DFT results

* Nb5C2N3 in R-3m, -1.2% biaxial strain in the (0001) plane: SevenNet-l3i5 (machine-learned potential) strain energy per atom 3.748 meV atom⁻¹, average in-plane normal stress (+ tensile, − compressive) -4.525 GPa